crystal, space group, case, theory, remark, result
tetragonal Al3Zr12Hf, P4/mmm, "neutral Zr vacancy (site 5 of 5), cell size N_atoms = 32", HSEsol, -, density of states within about 0.4 eV of the Fermi level 0.831 states/eV per atom
Y3Ni, Pnma, "(110) surface, 8.3 Å film", LDA, -, work function 2.47 eV
IrAl3, P63/mmc, "Cd substituting for Ir, 5.56% Cd", GGA-PBEsol, "doubtful: the cells may differ in a second way, such as a distortion that only some of them made, so their differences needn't come from the stated change", density of states within about 0.4 eV of the Fermi level 0.222 states/eV per atom
tetragonal AuBe12, I4/mmm, "neutral interstitial H atom, in the gold-rich limit, using a cell of 52 atoms", MACE-MPA-0 (machine-learned potential), -, formation energy 0.95 eV
D022 titanium trialuminide, -, "Cu-for-Al substitution (site 1 of 2), sublattice concentration 1/27", HSE, -, density of states within about 0.4 eV of the Fermi level 0.392 states/eV per atom
orthorhombic NbVO4, Pbcn, -, GGA-PBEsol, -, longitudinal speed of sound in a polycrystal 8.373 km/s; transverse speed of sound in a polycrystal 4.385 km/s; elastic Debye temperature 665.6 K
monoclinic SnKH(010) surface, P2_1/m, film thickness 11.4 Å, HSE, -, electron affinity 2.49 eV
monoclinic Zn8Au3, C2/m, -, r²SCAN, -, density of states within about 0.4 eV of the Fermi level 0.205 states/eV per atom
BaInP, P4/nmm, -, r²SCAN, -, volume 33.4 Å³/atom
tetragonal ZnPt3Sr2Ge4, P-4m2, "Co-for-Pt substitution (4-fold site), 6.67% Co doping", r²SCAN, -, lattice constant a 4.396 Å; lattice constant c 10.16 Å; mean distance from the doped site to its 4 nearest neighbours 2.410 Å; change in volume per atom -0.603 %
rhombohedral V2ZrTa3Hf3, R3, -, LDA, doubtful: it includes the strain energy of another functional's geometry, formation energy 0.13 eV/atom
Ir3CuAl4, P4/mmm, "(110) surface, 4.2 Å film", HSE, doubtful, density of states within about 0.2 eV of the Fermi level 0.399 states/eV per atom
monoclinic ZrMg2O4(010) surface, C2/m, film thickness 8.3 Å, MACE-MPA-0 (machine-learned potential), -, surface energy 1.22 J/m2
tetragonal Mn2YB2, I4/mmm, "neutral Mn-on-Y antisite defect, cell size N_atoms = 25", r²SCAN, -, mean outward shift of the defect site's first shell of neighbours -0.005 Å; largest shift of a host atom 0.049 Å
trigonal AlSrSiH(11-20) surface, P3m1, film thickness 16.8 Å, r²SCAN+D3(BJ), -, electron affinity 3.33 eV
monoclinic VH4O2ICl, Cm, -, DD-r²SCANH, not the ground state, calculated band gap 4.92 eV
hexagonal InZr4GeN2(11-20) surface, P-6m2, film thickness 8.1 Å, HISS, doubtful: it includes the strain energy of another functional's geometry, surface energy 1.76 J/m2
orthorhombic PdLa2Ca(100) surface, Pnma, film thickness 11.1 Å, vdW-DF3-opt1, doubtful: it includes the strain energy of another functional's geometry, surface energy 1.01 J/m2
monoclinic MnCuSrSe3, P2_1/m, -, HISS, -, calculated band gap 0.00 eV
orthorhombic AuPd2Hf2(001) surface, Cmcm, film thickness 9.7 Å, GGA-PBEsol, -, work function 4.29 eV
BaCaZn2Ga2, P-3m1, "neutral Ba vacancy, 24-atom cell", r²SCAN, -, mean outward shift of the defect site's first shell of neighbours -0.004 Å; largest shift of a host atom 0.046 Å
orthorhombic Ga3BP4, Amm2, "Ge-for-B substitution, sublattice concentration 1/4", GGA-PBEsol, -, calculated widest gap near the Fermi level 0.388 eV; calculated gap between filled and empty levels 0.000 eV
Pt2Ag, I41/amd, -, GGA-PBEsol, doubtful, density of states within about 0.4 eV of the Fermi level 0.395 states/eV per atom
In2Al3PAs4, Cm, "(010) surface, 6.1 Å film", HSE12, -, calculated band gap 1.26 eV